Q: What does MACE-MPA-0 (machine-learned potential) give for TiW<sub>2</sub> in #69?
A: The lowest zone-center optical phonon frequency (negative if imaginary) is 115.1 cm^-1.

Task: estimate the PBE+D3(BJ) result for alpha-tin monoxide (under biaxial strain of +1.6% in the (001) plane, other dimensions fixed) (remark: without LO-TO splitting).
Answer: highest phonon wavenumber at q = 0 (without LO–TO splitting) 422 cm^-1

Measurements on unstrained HfS2 (P-3m1) find a band gap of 2.0 eV (indirect).
Task: estimate the GW (G0W0 from PBE) result for 1T-HfS2 in P-3m1 (+3% biaxial strain in the (0001) plane, other dimensions held).
Answer: computed bandgap 2.1 eV

Q: What does optB88-vdW give for MoN<sub>2</sub>Nb in #194?
A: The density of states within about 0.2 eV of the Fermi energy is 0.335 states/eV per atom.